DFT results

| Compound | Symmetry | Method | Result |
|---|---|---|---|
| Ca2CoAuN | P4/mmm | r2SCAN | unscreened Drude plasma energy 3.77 eV; minimum unscreened plasma energy over polarizations 3.52 eV; ħω of the lowest plasmon 6.68 eV; localized surface plasmon resonance quality factor −ε1/ε2 at 633 nm 0.01; solar absorptivity of the opaque material 50 %; visible light transmittance of a 10 nm film 39 % |
| Ta5WAs2 | Immm | r2SCAN | unscreened Drude plasma energy 3.79 eV; minimum unscreened plasma energy over polarizations 2.76 eV; ħω of the lowest plasmon 21.95 eV; solar absorptivity of the opaque material 43 %; visible light transmittance of a 10 nm film 20 %; bandwidth of hyperbolic dispersion 0.00 eV |